Task: estimate the PBEsol+DMFT result for tetragonal Ag3 Co1 Ni4 in P4mm (+3% equibiaxial strain in (100)).
Answer: largest lasting moment of a d shell in the paramagnet 1.587 μB and largest instantaneous moment of a d shell 1.842 μB

Q: What does PBEsol+DMFT give for tetragonal Au2 Ir1 Pd4 Pt1 in I4/mmm?
A: The largest lasting moment of a d shell in the paramagnet is 0.052 μB, the largest instantaneous moment of a d shell is 0.737 μB and the mass enhancement of the quasiparticles is 1.045.

Q: What does PBEsol+DMFT give for hexagonal Ga1 N2 Ni1 Ti4 in P-6m2 (-0.5% axial strain in the [1-100] direction)?
A: The largest lasting moment of a d shell in the paramagnet is 0.121 μB, the largest instantaneous moment of a d shell is 1.549 μB and the mass enhancement of the quasiparticles is 1.221.

Task: estimate the PBEsol+DMFT result for cubic As1 Fe3 in Pm-3n.
Answer: largest lasting moment of a d shell in the paramagnet 1.842 μB, largest instantaneous moment of a d shell 2.367 μB and mass enhancement of the quasiparticles 4.414

Task: estimate the PBEsol+DMFT result for rhombohedral C3 Ga2 Mn5 in R-3m.
Answer: largest lasting moment of a d shell in the paramagnet 1.668 μB and largest instantaneous moment of a d shell 2.402 μB

Task: estimate the PBEsol+DMFT result for cubic Al2 Ni1 in Fm-3m.
Answer: largest lasting moment of a d shell in the paramagnet 0.030 μB, largest instantaneous moment of a d shell 0.925 μB and mass enhancement of the quasiparticles 1.059

Task: estimate the PBEsol+DMFT result for CoV2Si2 in P4/mbm.
Answer: largest lasting moment of a d shell in the paramagnet 0.588 μB, largest instantaneous moment of a d shell 1.966 μB and mass enhancement of the quasiparticles 1.642

Task: estimate the PBEsol+DMFT result for monoclinic Pd10 Ta1 V1 in C2/m.
Answer: largest lasting moment of a d shell in the paramagnet 1.696 μB, largest instantaneous moment of a d shell 2.415 μB and mass enhancement of the quasiparticles 2.140

Q: What does PBEsol+DMFT give for orthorhombic Au5 Mo1 in Cmmm (remark: not the ground state)?
A: The largest lasting moment of a d shell in the paramagnet is 2.483 μB and the largest instantaneous moment of a d shell is 2.960 μB.

Task: estimate the PBEsol+DMFT result for monoclinic Co1 Ge1 O2 in Cm (in the MnGeO2 lattice).
Answer: largest lasting moment of a d shell in the paramagnet 2.843 μB and largest instantaneous moment of a d shell 2.877 μB

Task: estimate the PBEsol+DMFT result for MnGaAl3 in Imma.
Answer: largest lasting moment of a d shell in the paramagnet 0.554 μB, largest instantaneous moment of a d shell 1.971 μB and mass enhancement of the quasiparticles 1.489

Task: estimate the PBEsol+DMFT result for HfMn3Ga8 in P3m1 (at 6 GPa).
Answer: largest lasting moment of a d shell in the paramagnet 3.473 μB and largest instantaneous moment of a d shell 3.629 μB

Task: estimate the PBEsol+DMFT result for NiGeF4 in Pmn21.
Answer: largest lasting moment of a d shell in the paramagnet 1.931 μB and largest instantaneous moment of a d shell 1.949 μB

Task: estimate the PBEsol+DMFT result for rhombohedral Cr1 Cs1 Te2 in R3m (under 1 GPa).
Answer: largest lasting moment of a d shell in the paramagnet 3.363 μB and largest instantaneous moment of a d shell 3.562 μB

Task: estimate the PBEsol+DMFT result for VPt7Ge2 in I4/mmm.
Answer: largest lasting moment of a d shell in the paramagnet 0.957 μB, largest instantaneous moment of a d shell 2.074 μB and mass enhancement of the quasiparticles 1.436

Q: What does PBEsol+DMFT give for orthorhombic Fe3 Mn1 Pd1 Pt1 in Pmm2?
A: The largest lasting moment of a d shell in the paramagnet is 2.606 μB and the largest instantaneous moment of a d shell is 3.102 μB.

Q: What does PBEsol+DMFT give for tetragonal Hf2 In1 Mn1 in P4/mmm?
A: The largest lasting moment of a d shell in the paramagnet is 0.170 μB, the largest instantaneous moment of a d shell is 1.780 μB and the mass enhancement of the quasiparticles is 1.117.

Q: What does PBEsol+DMFT give for tetragonal Cu1 Dy2 O4 in I4/mmm?
A: The largest lasting moment of a d shell in the paramagnet is 0.237 μB, the largest instantaneous moment of a d shell is 0.796 μB and the mass enhancement of the quasiparticles is 2.085.

Q: What does PBEsol+DMFT give for cubic Mn2 Os1 Si1 in F-43m?
A: The largest lasting moment of a d shell in the paramagnet is 2.484 μB and the largest instantaneous moment of a d shell is 2.865 μB.

Task: estimate the PBEsol+DMFT result for monoclinic Al6 Nb1 in C2/m (+0.8% axial strain in the [001] direction).
Answer: largest lasting moment of a d shell in the paramagnet 0.091 μB, largest instantaneous moment of a d shell 1.736 μB and mass enhancement of the quasiparticles 1.038

Task: estimate the PBEsol+DMFT result for tetragonal Cl5 S1 Tl2 V1 in I4mm (+2% equibiaxial strain in (001)).
Answer: largest lasting moment of a d shell in the paramagnet 0.049 μB and largest instantaneous moment of a d shell 1.626 μB

Q: What does PBEsol+DMFT give for monoclinic Co1 In2 Ni3 in Cm?
A: The largest lasting moment of a d shell in the paramagnet is 0.891 μB, the largest instantaneous moment of a d shell is 1.573 μB and the mass enhancement of the quasiparticles is 2.138.

Task: estimate the PBEsol+DMFT result for Cs2MnF2Br4 in I4/mmm.
Answer: largest lasting moment of a d shell in the paramagnet 3.234 μB and largest instantaneous moment of a d shell 3.421 μB

Q: What does PBEsol+DMFT give for tetragonal Co1 Gd1 Pb5 in P4/mmm (+2% equibiaxial strain in (001))?
A: The largest lasting moment of a d shell in the paramagnet is 0.466 μB, the largest instantaneous moment of a d shell is 1.490 μB and the mass enhancement of the quasiparticles is 1.452.